At the PET-OMAD-S (machine-learned potential) level, L12 Ir₃Zr (Pm3̄m, cubic) (at 2 GPa) shows a bulk modulus B of 273 GPa.
At the Stillinger-Weber (force field) level, ordered Hg₀.₅Zn₀.₅S₀.₂₅Se₀.₇₅ (R3m, rhombohedral) shows a bulk modulus B of 64 GPa.